The Hf(Ta) defect (13-fold site) in tetragonal MnTa3 [No. 123] (1 of 24 replaced) was studied in GGA-PBEsol, where its density of states N(E) averaged over approximately E_F ± 0.4 eV equals 0.763 states/eV per atom.
Within DFT-LDA, cubic NiMo3 [No. 223] is found to have a density of states N(E) averaged over approximately E_F ± 0.4 eV of 1.066 states/eV per atom.